Calculated properties

At the r2SCAN level, a Zn atom (bonded to 4 O; 2.50 Å from the defect) at an O vacancy (charge +2; the missing O was bonded to 2 In and 2 Zn; nearest metals Zn at 2.1 Å, Zn at 2.5 Å, In at 2.5 Å, Zn at 2.9 Å and In at 2.9 Å) in amorphous ternary oxide containing indium and zinc in a mole ratio of 1 to 3 (remark: such values missed their lab check; a learned potential made the glass; includes a lasting rearrangement of the glass) shows a C_Q (e²qQ/h) of ⁶⁷Zn of 37.9 MHz and a quadrupolar asymmetry of 0.43.
According to r2SCAN, a Zn atom (bonded to 4 O at 1.98 to 2.02 Å) (the higher in coupling of 2 such) in amorphous ternary oxide containing indium and zinc in a mole ratio of 1 to 5 (defect-free, quenched sample 5) (remark: such values missed their lab check; a learned potential made the glass) has a C_Q (e²qQ/h) of ⁶⁷Zn of 18.3 MHz and a quadrupolar asymmetry of 0.80.